{"compound": "periclase (magnesium oxide)", "system": "N interstitial defect (N_i), with the pure elements as reservoirs", "method": "HSE06", "remark": "a lower state may be missing; the guest may have taken a host atom's site; not checked against measurements", "formation energy at the VBM for charge state -3 [eV]": 23.03}
{"compound": "bare Ru(0001)", "system": "reaction Ru(chd)(CO)3 → Ru(chd)(CO)2* + CO* (Ru(chd)(CO)3 = tricarbonyl(1,3-cyclohexadiene)ruthenium) at a full inhibitor layer of pyridine (bound by pyridine → pyridine*; 2.5 per nm²), 1.57 nm² cell", "method": "r²SCAN+rVV10", "remark": "the inhibitors move aside, over an unknown barrier", "TS Ru···C distance, shorter reacting contact [Å]": 1.87, "longer reacting Ru-C distance at the transition state [Å]": 2.77}
{"compound": "CCHCHC* → 2 CHC* on N/Ti-terminated TiN(100)", "method": "rev-vdW-DF2", "remark": "not checked against measurements", "reaction energy at infinite separation of the adsorbed species [eV]": 1.18}
{"compound": "H-covered Si(001)-2×1", "system": "band of the Si-H stretch of SiH bonded to three Si (2 modes per cell) at the reacting site before the step BH3(g) + H* → BH2* + H2(g) (at a surface Si atom), 2.4 nm² cell", "method": "rev-vdW-DF2", "remark": "not checked against measurements", "IR intensity per cell from the dynamic dipole normal to the surface [km/mol]": 34}
{"compound": "AlIr", "space_group": "Pm-3m", "system": "mode I cleavage on (100), cut between atomic planes 1.50 Å apart, with Al outermost on one side and Ir on the other", "method": "r²SCAN", "remark": "not checked against measurements", "relaxed work of separation W_sep in the 1×1 surface cell (both surfaces combined) [J m⁻²]": 6.51, "rigid decohesion energy (sum over both surfaces, no relaxation) [J m⁻²]": 7.03, "critical cleavage stress σ_c for rigid separation [GPa]": 37.4, "separation δ at maximum traction [Å]": 0.67, "unrelaxed cleavage energy per broken bond [eV]": 0.65}
{"compound": "reaction WHCl5(g) + e⁻ → WHCl4⁺(g) + Cl⁻(g) + e⁻", "method": "ωB97M-V//ωB97X-D3(BJ)", "remark": "not checked against measurements", "thermochemical onset at 0 K [eV]": 6.78}
{"compound": "titanium disilicide", "space_group": "Cmcm", "system": "F_i migration, at the highest saddle for diffusion in three dimensions, F next to 2 Si and 2 Ti", "method": "r²SCAN", "lower vibrational energy ħω of F perpendicular to the migration path (host atoms fixed) [meV]": 41, "energy ħω of the higher of the two F modes transverse to the diffusion path (frozen lattice) [meV]": 52}
{"compound": "an isolated pair of neutral He and Hg atoms", "system": "lowest electronic state found, classical scattering by the repulsive part of the potential, by centre-of-mass energy", "method": "scalar-relativistic Hartree-Fock", "remark": "not checked against measurements", "elastic momentum-transfer cross section Q_m at 100 eV [Å²]": 1.87, "elastic momentum-transfer cross section Q_m at 300 eV [Å²]": 0.960, "elastic momentum-transfer cross section Q_m at 1000 eV [Å²]": 0.415, "elastic momentum-transfer cross section Q_m at 3000 eV [Å²]": 0.165}
{"compound": "the reaction Mo((CH3)3CN)(N(CH3)2)* → Mo((CH3)3CN)* + N(CH3)2* on Mo(110)", "method": "RPBE//rev-vdW-DF2", "reaction barrier measured from the adsorbed reactant [eV]": 0.73}
{"compound": "N_O substitution in the Ti3AlC(001)/amorphous HfO2/Ti3AlC(001) sandwich", "system": "1.6 Å from the electrode's outer plane at interface 1, at a site bonded to 1 Al + 2 Hf, 7.2×10¹³ per cm²", "method": "HSE06", "remark": "one site in one model; run without spin; only its sign was checked against measurements", "change in n-type Schottky barrier height, ΔSBH_n (positive with rising EWF) [eV]": 0.11}
{"compound": "amorphous GaZnO_x (Ga/Zn = 1/2)", "system": "Zn atom (bonded to 4 O; 2.62 Å from the defect) at an O vacancy holding one H (charge -1; as H on metal; the missing O was bonded to 2 Ga and 2 Zn; nearest metals Ga at 1.8 Å, Zn at 2.6 Å, Zn at 2.8 Å, Zn at 3.3 Å and Zn at 3.4 Å)", "method": "HSE06 on r²SCAN geometries", "remark": "such values missed their lab check; a learned potential made the glass; metals trap two of the electrons, and in HSE06 such forms are almost never as stable as charge +1; includes a lasting rearrangement of the glass; the sign means little, as η is near 1", "⁶⁷Zn C_Q [MHz]": -24.7}
{"compound": "gas-phase reaction RhI → Rh + I", "method": "a collision-limit estimate on ωB97M-V//PBE0-D3(BJ)", "remark": "not checked against measurements; unsure, as CCSD(T) disagrees; spin-orbit coupling is treated only roughly; spin-contaminated; a ground state's spin is unsure", "log10 k_∞ (s⁻¹), upper bound, 200 °C": -14.1, "log10 k_∞ (s⁻¹), upper bound, 300 °C": -9.2, "log10 k_∞ (s⁻¹), upper bound, 400 °C": -5.7}
{"compound": "N vacancy near the h-BN/monolayer MoS2 interface", "system": "5.1 Å into the h-BN from interface 2, at a site bonded to 3 B, Fermi level at the VBM of monolayer MoS2, against N2 molecules", "method": "HSE06+D3(BJ)", "remark": "one site in one model; not converged with the cell's size; not checked against measurements", "formation energy (q = +1) [eV]": 5.42}
{"compound": "indium gallium zinc oxide", "space_group": "R3m", "system": "Zn-site Si (Si_Zn)", "method": "DD-RSH-CAM", "nearest-neighbor Si-O distance (charge state +2) [Å]": 1.65, "off-center distance of the Si dopant, charge state +2 [Å]": 0.08}
{"compound": "Ge-O bond breaking by Cl⁻(aq) in GeO2 modeled as a Ge(OH)3-OGe(OH)3 cluster", "system": "3 further explicit waters, etchant at 1 mol/L, associative path", "method": "ωB97M-V/SMD//B3LYP-D4", "remark": "this method missed its lab check", "Gibbs energy change ΔG for forming the prereaction complex from the separated reactants at 25 °C [kJ mol⁻¹]": -0.7, "Gibbs free energy change at 25 °C from the separated reactants to transition state 1 (Ge-Cl bond-forming step) [kJ mol⁻¹]": 23.8, "free energy of the adduct intermediate relative to the isolated reactants at 25 °C [kJ mol⁻¹]": 16.2, "Gibbs energy of the Ge–O cleavage transition state (TS2) at 25 °C measured from the reactants at infinite separation [kJ mol⁻¹]": 70.7, "relative Gibbs energy of the post-reaction complex (25 °C, separated reactants as zero) [kJ mol⁻¹]": 21.2}
{"compound": "gas-phase reaction ZnMe(OtBu) → ZnMe + OtBu", "method": "r²SCAN-D4//PBE0-D3(BJ)", "remark": "not checked against measurements", "bond-breaking enthalpy at 298 K [kJ mol⁻¹]": 355.7}